Calculated properties

* LuAu3 (No. 59): r2SCAN bulk modulus B 124 GPa
* Ir4Cu (No. 87), (101)-oriented surface, slab thickness = 9.6 Å: vdW-DF-cx work function Φ 4.49 eV
* BaAlSnH (No. 156), (11-20)-oriented surface, slab thickness = 4.6 Å: vdW-DF-cx CBM depth below vacuum 3.26 eV
* TiTaSb (No. 139), (001)-oriented surface, slab thickness = 21.4 Å: r2SCAN+SOC computed energy band gap 0.00 eV
* Sr4BiTe2Br (No. 139), (100)-oriented surface, slab thickness = 16.4 Å: HSE06 E_vac − E_VBM 3.91 eV
* CdHg2Zn3Te6 (No. 8), V_Hg[0] center (site 2 of 2), 36-atom simulation cell, with respect to the elemental phases: r2SCAN+D3(BJ)-ATM+SOC (remark: doubtful: it includes the strain energy of another functional's geometry) formation energy 1.79 eV
* Ta2WCu (No. 123), (110)-oriented surface, slab thickness = 6.9 Å: HSE03 (remark: doubtful: it includes the strain energy of another functional's geometry) surface energy γ 2.66 J m-2
* Co4Pt6Ni2CuAu3 (No. 1): EAM (force field) mean atomic volume 13.4 Å³/atom
* PtPd5 (No. 12), (010)-oriented surface, slab thickness = 12.4 Å: HSE06 (remark: doubtful: it includes the strain energy of another functional's geometry) surface energy γ 1.59 J m-2
* AgCuO2 (No. 194), V_O[0] center, supercell size: 32 atoms: HSE06 density of states within about 0.4 eV of the Fermi energy 0.070 states/eV per atom, spin polarisation in the vicinity of the Fermi level -96.43 %, total magnetic moment per cell 14 Bohr magnetons, highest spin moment of any atom 1.060 Bohr magnetons
* ScSiTe3 (No. 162): rev-vdW-DF2 bulk modulus B 26 GPa
* MnAu2Ag (No. 119), (100)-oriented surface, slab thickness = 8.0 Å: SevenNet-l3i5 (machine-learned potential) surface energy γ 0.90 J m-2